According to PBEsol, a (001) slab of Hf2ScCaON3 (#129) has a surface formation energy of 0.36 J m-2.
According to r²SCAN+rVV10, ZrTiFeNiSb2 (R3m) has a density of 7.72 g/cm3, a decomposition energy ΔEd (compound minus competing phases) of 23 meV atom⁻¹ and a cohesion energy of 5.00 eV atom⁻¹.
Experiment gives As2O5 (P212121) a formation enthalpy of -221.1 kcal/mol (298 K). At the r²SCAN+rVV10 level, arsenic anhydride (#92) shows a ΔEf of -1.26 eV atom⁻¹.
According to r2SCAN, a (001) slab of Ga16Cu2Ni4Co26Fe14TiGe (#6) has a r2SCAN molecular adsorption energy of NH3 of -1.19 eV.
According to r2SCAN, V3CuN2 (#187) has a ΔEf of -0.75 eV atom⁻¹.
According to HSE06, In3CaSr2Na3O9 (#5) has a theoretical electronic band gap of 3.98 eV.
At the HSE06 level, Al2HgF6 (#227) shows a theoretical electronic band gap of 4.97 eV.
At the r2SCAN level, the (100) surface of LaSiO3 (P21/c) (remark: may be polar) shows a surface formation energy of 1.75 J m-2.
According to r²SCAN+rVV10, a (0001) slab of Nb2Hf7C8As2 (#164) has a WF of 5.47 eV.
At the rev-vdW-DF2 level, Y4O3I4 (#25) shows a net magnetization of 0.00 μB per atom.
At the HSE06 level, Cs16Rb8La8H4OF42 (P1) shows a theoretical electronic band gap of 4.47 eV.
According to r²SCAN+U, BaFeSi3O9 (Ama2) has a net magnetization of 0.00 μB per atom.
According to r2SCAN, Nb8Ba7K8TeS32 (#1) has a density of 3.18 g/cm3, a decomposition energy ΔEd (compound minus competing phases) of 23 meV atom⁻¹ and a cohesion energy of 4.60 eV atom⁻¹.
At the r2SCAN level, W8VO25 (#3) (remark: the magnetic order is undecided) shows a maximum local moment m_max of 0.75 μB, a μ_0M_s of 0.03 T, a magnitude of the spin polarization at the Fermi level of 31 % and an energetic preference for ferromagnetism over the lowest-lying alternative ordering of -1 meV per magnetic atom.
At the r2SCAN level, CsErO2 (P63/mmc) shows a B0 of 91 GPa.
At the r2SCAN level, Al3Ir4ZrBa (#123) shows a volume of 18.5 Å³/atom.
According to r²SCAN+D4, thorium tritelluride (#11) has a ΔEf of -1.16 eV atom⁻¹.
According to r2SCAN, Ba3Sr3Mn4Cr2O18 (P321) has a density of 5.41 g/cm3, a decomposition energy ΔEd (compound minus competing phases) of 62 meV atom⁻¹ and a cohesion energy of 5.34 eV atom⁻¹.
According to GW (G0W0 from r²SCAN), MgZnS2 (Pna21) (start: r²SCAN) has a theoretical electronic band gap of 4.65 eV.
According to r²SCAN+D4, SbO3H (#2) has a B0 of 55 GPa.
According to r2SCAN, Ta5La4PbCs3O21 (#1) has a ΔEf of -3.09 eV atom⁻¹.
According to r²SCAN+rVV10, In4Sb3As (P-43m) has a volume of 33.0 Å³/atom.
At the a hydrogen-like model (on r²SCAN's band mass) level, Br at the Se position (BrSe) in Cd4Se3S (#215) (remark: a hydrogen-like estimate) shows a dopant donor level below the CBM of 0.02 eV and a deepest defect transition level, from the nearer of the VBM and CBM of 0.02 eV.
According to r2SCAN, ZrSc5N6 (#12) has a B0 of 222 GPa.
According to r2SCAN, AlGaP2 (#115) has a density of 3.22 g/cm3, a decomposition energy ΔEd (compound minus competing phases) of 4 meV atom⁻¹ and a cohesion energy of 3.93 eV atom⁻¹.
According to r2SCAN, Co2FeSi3 (#19) has a B0 of 230 GPa.
At the r2SCAN level, Ta2Sn3Zn2O13 (#2) shows a shear modulus of 77 GPa and a Young's modulus E of 204 GPa.
According to r2SCAN, a (211) slab of WRbO3 (#221) has a WF of 2.60 eV.
Measurements on SrCO3 (strontianite, Pnma) find a formation enthalpy of -1218 kJ/mol, or -2.525 eV/atom (298 K). According to r²SCAN+U, calcite-type strontium carbonate (#167) has a ΔEf of -2.50 eV atom⁻¹.
According to r2SCAN, a (101) slab of CuLaSb2 (#139) has a WF of 4.35 eV.
According to r²SCAN+rVV10, VTaO5 (#62) has a ΔEf of -2.83 eV atom⁻¹.
At the r2SCAN level, W3Al2Li2TeO16 (#35) shows a volume of 10.3 Å³/atom.